Compound; Space group; System; Functional; Result
Heusler Au2ZrIn; Fm-3m; (111) surface; r2SCAN+rVV10; surface energy γ 1.30 J m⁻²
tetragonal AgCuIn2S4; No. 82; -; the study of doping limits (r2SCAN+rVV10, against HSE06's band edges); "n-type doping limit below the CBM 0.00 eV; EF − EV at the p-type doping limit 0.04 eV"
Hf3BN2; Immm; interstitial C; r2SCAN; "E_bind (single C interstitial) -2.29 eV; relaxation volume of one C interstitial 7.3 Å³; change in total cell magnetisation on addition of one carbon atom 0.00 Bohr magnetons"
Tc2Al; I4/mmm; (001) surface; r2SCAN; surface energy γ 2.80 J m⁻²